Computed values

Calculations on the reaction GeH4(g) → GeH3* + H* (dissociative adsorption; GeH3 goes to the C atom and H to the Si atom) at an atom of a step's edge and a top atom bonded to it (bare C and bare Si) on 4H-polytype SiC, (0001) surface with bilayer steps, remaining dangling bonds terminated by H (cell cross-section 2.62 nm² parallel to the surface) with r2SCAN+rVV10 (remark: not checked against measurements) yield an adsorption energy before reaction (negative if bound) of -0.50 eV, a reaction energy (from the separated reactants to the product) of -2.46 eV and a reaction energy (from the separated reactants to the product, at the best site found) of -3.06 eV.

Calculations on the dissociation step CHCHCHCCCH(a) → CHCHCHCC(a) + CH(a) on the Si-terminated (10-11) slab of hexagonal MoSi2 with optB88-vdW//rev-vdW-DF2 (remark: the same calculation in rev-vdW-DF2 missed its lab check) yield an activation barrier from the adsorbed reactant of 1.49 eV.

With CCSD(T)//ωB97X-D3(BJ), we obtain for the gas-phase dissociation CF3C≡CH → CF2CCH + F (parent molecule: 3,3,3-trifluoropropyne) (remark: not checked against measurements) a bond dissociation energy at 0 K of 5.05 eV.

Calculations on perovskite SrTiO3 with 3 Ba for Sr in 4 formula units (lowest arrangement found, stress-free, space group Pm, pseudocubic axes a ≤ b ≤ c, single domain at 0 K and fixed strain) with DFT-LDA (remark: the same calculation in r2SCAN+rVV10 missed its lab check; a lower form of the perovskite cell exists; functionals disagree over twofold along one direction; the cell is polar, so this may be a frozen ferroelectric's response; omits the quantum motion that keeps real SrTiO3 non-polar) yield a lowest principal static permittivity of 78.9, a middle principal static permittivity of 149 and a highest principal static permittivity of 243.

With r2SCAN with half a core hole, we obtain for an O atom (neighbours Ga at 1.83 Å (which has 4 O), In at 2.10 Å (5 O), In at 2.14 Å (5 O)) in a-In–Ga–Zn–O with cation ratio In:Ga:Zn = 4:1:1 (pristine, quenched model 2, 1 eV broadening, energies calibrated against the measured ZnO peak) (remark: not checked against measurements; a learned potential made the glass) a peak cross-section of the O K-edge absorption (1st of 2 peaks) of 0.67 Mb and a peak cross-section of the O K-edge absorption (2nd of 2 peaks) of 1.10 Mb.

With r2SCAN meta-GGA, we obtain for an O atom (bonded to 3 In and 2 Zn at 2.01 to 2.61 Å) in a-In–Ga–Zn–O with cation ratio In:Ga:Zn = 5:1:3 (no defects, quench #2) (remark: such values missed their lab check; a learned potential made the glass) a quadrupole coupling C_Q of ¹⁷O of 3.51 MHz and a field-gradient asymmetry η of 0.59.

With ωB97M-V//ωB97X-D3(BJ), we obtain for dissociative electron capture by gaseous HC3N to give NCCC + H⁻ (parent molecule: cyanoacetylene) (remark: not checked against measurements) a thermochemical threshold energy at 0 K of 5.16 eV.

With ωB97X-D3(BJ), we obtain for gaseous AsCl2⁻ (singlet, anion of: arsenic dichloride) (remark: a ground state's spin is unsure) a zero-point energy of 0.051 eV.

Calculations on a vacancy on the Ti sublattice in rutile (TiO2) (charge 0, spin 1, about C1 symmetry, nucleus: O with 1 O at 1.21 Å and 2 Ti at 2.41 to 2.61 Å, 1.21 Å from the atom with the most spin) with DD-PBE0 on HSE06 geometries (remark: the state is in doubt) yield an isotropic ¹⁷O hyperfine coupling a of -26.3 MHz, an axial ¹⁷O hyperfine coupling b (A∥ = a + 2b) of 38.0 MHz, a quadrupole coupling eQVzz/h of ¹⁷O of -9.76 MHz and a net spin on the atom (in its Voronoi cell) of 0.828 electrons.

With PBEsol in Quantum ESPRESSO on r2SCAN+rVV10 geometries, we obtain for a hexagonal wurtzite AlN(0001) slab between the Hf-terminated (111) surfaces of two HfN electrodes shorted together (film: 8 cation layers, single domain, electrodes: cubic (B1) HfN strained to film, interfaces: abrupt) (remark: not checked against measurements) an out-of-plane electric field in the film (negative if it opposes the polarization) of 8.8 MV/cm.

With r2SCAN meta-GGA, we obtain for GaAs (F-43m) with Sn on 6.25% of the Ga sites (1.4×10²¹ cm⁻³) (periodic array of neutral dopants, at the undoped r2SCAN lattice, no spin-orbit coupling) (remark: the same calculation in HSE06 missed its lab check) a computed change in the band gap (undoped host with as many electrons in jellium) of -0.008 eV.

With r2SCAN-D4//ωB97X-D3(BJ), we obtain for gaseous PtF4⁺ (quartet, cation of: platinum tetrafluoride) (remark: the doublet is spin-contaminated, so the true gap may differ much) an electronic energy of the doublet relative to the quartet of 0.35 eV.

Calculations on a C vacancy near the interface of SiO2 on 4H-SiC(1-100) (5.6 Å into the 4H-SiC from interface 1, at a site bonded to 4 Si) with HSE06 hybrid DFT (remark: one site in one model; not converged with the cell's size; an unsure charge correction; this method missed its lab check) yield a vertical level above valence band of 4H-SiC (charge -3 to -4) of 3.12 eV, a relaxation energy after the vertical transition (charge -3 to -4) of 0.49 eV, a vertical level above valence band of 4H-SiC (charge -4 to -3) of 2.17 eV, a relaxation energy after the vertical transition (charge -4 to -3) of 0.46 eV and a mass-weighted displacement ΔQ between the charge states (-3/-4) of 1.2 amu^½ Å.

With HSE06 (partly with r2SCAN force constants) + T-matrix and Boltzmann transport, we obtain for Sb substituting for Ga in α-Ga2O3 (defects of charge +2, no scattering by free electrons or holes, mean over crystal directions) (remark: the same calculation in r2SCAN missed its lab check on dopants that give free carriers; the defect's scattering is probably a little low) a lattice thermal conductivity at 300 K (1e17 defects/cm³) of 14.7 W/(m K), a lattice thermal conductivity at 300 K (1e18 defects/cm³) of 14.7 W/(m K), a lattice thermal conductivity at 300 K (1e19 defects/cm³) of 14.6 W/(m K), a lattice thermal conductivity at 300 K (1e20 defects/cm³) of 13.8 W/(m K) and a lattice thermal conductivity at 300 K (1e21 defects/cm³) of 10.0 W/(m K).

With vdW-DF2, we obtain for pyrrole adsorbed on bare RuAl(110) (coverage 1.00 per nm², intact) (remark: the same calculation in r2SCAN+rVV10 missed its lab check) an adsorption energy (negative if bound) of -0.29 eV.

With RPBE//rev-vdW-DF2, we obtain for CH3N(C)CH2CNCH adsorbed on the Ni(111) surface (remark: the same calculation in rev-vdW-DF2 missed its lab check) a formation energy (against CH4(g), NH3(g) and H2(g)) of 8.98 eV.

With HSE06 on r2SCAN geometries, we obtain for an O atom (bonded to 2 In, 1 Ga and 1 Zn; to 2 In and 1 Ga without the defect; 3.50 Å from the defect) at interstitial H (charge -1; as a hydroxyl; nearest metals Ga at 2.5 Å, In at 2.7 Å, In at 2.9 Å, In at 2.9 Å and Zn at 3.0 Å) in amorphous InGaZnO4 (remark: such values missed their lab check; a learned potential made the glass; it may ionize in a larger cell; metals trap two of the electrons, and in HSE06 such forms are almost never as stable as charge +1; includes a lasting rearrangement of the glass; the sign means little, as η is near 1) a quadrupole coupling C_Q of ¹⁷O of 3.75 MHz.

Calculations on atomic hydrogen on the bare Ru(10-10) surface (surface coverage 1.09 /nm²) with RPBE yield a shortest bond from adsorbate H to surface Ru of 1.87 Å.

With r2SCAN+rVV10, we obtain for the rock-salt phase of AlN containing 18.8 at.% Ca (cation basis) with a compensating N-site vacancy fraction of 6.25% (fully relaxed, single Al39Ca9N45 SQS) an effective coordination number of Al of 4.7, a mean bond length of Al of 1.981 Å, an effective coordination number of Ca of 5.9, a mean bond length of Ca of 2.390 Å, an effective coordination number of N of 4.4 and a mean bond length of N of 1.993 Å.

Calculations on a short-circuited MoSi2(001)/Hf0.5Zr0.5O2(001)/MoSi2(001) capacitor with a ferroelectric Pca2_1 film and Si-terminated electrodes (8 cation planes thick, ordered alloy, tetragonal MoSi2 strained to fit the film, abrupt single-domain model, polarization counted from cubic fluorite, polarized from bottom to top, with one O moved from the film's outermost layer into the electrode at the bottom interface, one per 53 Å², neutral cell) with r2SCAN+rVV10 (remark: not checked against measurements) yield a number of electrons that the defect gives the bottom electrode's own atoms (Bader) of -0.39, a number of electrons that the defect gives the top electrode's own atoms (Bader) of 0.08, a Bader charge of the moved O of -1.58 e and a depth of the moved O past the electrode's first metal plane of 2.17 Å.

Calculations on the reaction HfCp(NMe2)3 → Hf(C5H5)(NMe2)2* + NMe2* (dissociative adsorption) on TiN(100) surface, no adsorbates or surface termination groups (cell cross-section 1.16 nm² parallel to the surface) with RPBE//r2SCAN+rVV10 (remark: not checked against measurements; its electronic state is in doubt) yield an adsorption energy before reaction (negative if bound) of 1.68 eV and a reaction energy (from the separated reactants to the product) of 1.07 eV.

Calculations on polar orthorhombic (Pca21) Hf0.5Zr0.5O2 with Y on 6.25% of the cation sites and compensating vacancies on 1.56% of the O sites (clamped to the polar phase's (001) plane at +3% biaxial strain, in its own lowest orientation, one quasi-random Hf15Zr15Y2O63 cell) with r2SCAN+rVV10 yield an effective coordination number of Y of 6.3, a mean bond length of Y of 2.277 Å, an effective coordination number of Hf of 6.5, a mean bond length of Hf of 2.140 Å, an effective coordination number of Zr of 6.3 and a mean bond length of Zr of 2.148 Å.

With ωB97M-V//ωB97X-D3(BJ), we obtain for gaseous Ga(NiPr2) (name: (diisopropylamido)gallium) (remark: not checked against measurements) an adiabatic ionization energy of 7.10 eV.

With r2SCAN + a Boltzmann size-effect model, we obtain for L10 CdPt ((110) single crystal, transport along [001], fully diffuse surface scattering (p = 0)) (remark: not checked against measurements; its bulk resistivity comes from a calculation that missed its lab check) a square-wire resistivity at 295 K (5 nm wide) of 21.7 μΩ cm, a square-wire resistivity at 295 K (10 nm wide) of 12.1 μΩ cm and a square-wire resistivity at 295 K (20 nm wide) of 7.31 μΩ cm.